{"compound": "Si: the Si(001) surface with 1 Cl and 2 F added, and 1 Si removed, structure 557da7", "method": "PBEsol", "energy from the start [eV]": -0.72}